First-principles data

With transition-state theory on rev-vdW-DF2//r²SCAN+rVV10, we obtain for bis(tert-butylimido)bis(dimethylamido)molybdenum adsorbed on a full inhibitor layer of trimethoxy(propyl)silane (bound by Si(nPr)(OMe)3 + H* → SiC5H13O2* + CH4O; 2.8 per nm²) on a-SiO2 (4.1 OH/nm²) (lateral cell area 1.45 nm², under 10 Pa of gas) (remark: not checked against measurements; one patch of a glass that a learned potential made; the slab has a lower form; with estimated vibrations) a log10 of the equilibrium fractional coverage by the intact molecule, ignoring reactions (250 °C) of -10.0.